sodium tetratitanate (P-3c1) by r²SCAN+rVV10 -> theoretical density 3.75 g/cm³, energy above the lowest-energy combination of other phases 15 meV atom⁻¹, cohesive energy of the solid 6.29 eV/atom
ordered Mg0.5Hg0.5Te (R-3m) by DFT-HSE06 -> theoretical direct gap Eg^dir 1.63 eV, bandgap calculated with spin–orbit coupling (SOC) 1.06 eV
ordered CdTe0.5Se0.25S0.25 (Pm) by r²SCAN+rVV10 -> formation energy from the elements -0.60 eV/atom
Ta6In3C4 (P-6m2) by DFT-r2SCAN -> formation energy from the elements -0.52 eV/atom
Ga2AlN3 (Imm2) by DFT-HSE06 -> net spin moment 0.00 μ_B/atom
Sr2ErNbO6 (C2/m) by DFT-HSE06 (remark: 4f levels left out) -> theoretical VBM–CBM gap 4.80 eV
Ti2WC3 (P-3m1) by DFT-r2SCAN -> theoretical density 8.59 g/cm³, energy above the lowest-energy combination of other phases 74 meV atom⁻¹, cohesive energy of the solid 7.37 eV/atom, density of states at the Fermi level 0.27 per eV per atom
ordered GaSe0.75S0.25(11-20) surface (P63mc) by r²SCAN+rVV10 -> surface energy γ 0.85 J/m²
Sc10Zr10Ru15Ag9Si (I4) by DFT-r2SCAN -> net spin moment 0.00 μ_B/atom
BaCaZnGa2SnO8 (Pc) by r²SCAN+U, scaled to measurement (remark: relaxed in a mixed state, so perhaps too high) -> r²SCAN+U emission energy Eem of Mn²⁺ 2.29 eV
Ba3Y2MoO9 (Immm) by DFT-r2SCAN -> theoretical density 5.92 g/cm³, energy above the lowest-energy combination of other phases 22 meV atom⁻¹, cohesive energy of the solid 6.21 eV/atom
RhSn4(001) surface (I41/acd) by DFT-r2SCAN -> surface energy γ 0.57 J/m²
Ba2Cu3O6 (P42212) by DFT-r2SCAN -> formation energy from the elements -1.58 eV/atom
KNaPbPt2Ir4B7N7Te12 (P3) by DFT-HSE06 -> theoretical direct gap Eg^dir 0.38 eV
magnesium antimonate (P42/mnm), H interstitial by the study of a defect in DD-RSH-CAM (with r²SCAN+rVV10's lattice and size correction) -> E_f(H_i⁺) at the VBM (DD-RSH-CAM, relative to H2 gas) -3.11 eV
Li21Pd16H21 (I4/mmm) by DFT-r2SCAN -> shear modulus 40 GPa, E-modulus 100 GPa
CoSbTe (Pmn21) by DFT-r2SCAN -> bulk modulus B0 100 GPa
BaIr2P2 (C2/c) by DFT-r2SCAN -> net spin moment 0.00 μ_B/atom
Hf3Ni3Sb4 (I-43d) by r²SCAN+rVV10 -> bulk modulus B0 139 GPa
Tl2Mg2S3 (R-3m) by DFT-r2SCAN -> shear modulus 14 GPa, E-modulus 34 GPa
VS (Pmmn) by DFT-r2SCAN -> mean specific surface energy of the Wulff polyhedron 0.80 J/m², Wulff shape flatness 1.06, elongation of the equilibrium crystal shape 1.05, nanoparticle formation energy (size 5 nm) -1.091 eV/atom
MoTeSe (C2/m) by r²SCAN+rVV10 -> shear modulus 23 GPa, E-modulus 59 GPa
ordered Ba0.5Ca1.5Os3Si3 (P4mm) by DFT-r2SCAN -> cell volume per atom 19.7 Å³/atom
NaCu6Rh9O18 (C2/m) by DFT-r2SCAN -> elongation of the equilibrium crystal shape 1.02, Wulff shape flatness 3.48, percentage of total facet area from the dominant form in the equilibrium morphology 64 %, mean specific surface energy of the Wulff polyhedron 0.63 J/m², nanoparticle formation energy (size 5 nm) -0.788 eV/atom, sphericity of the equilibrium crystal shape 0.69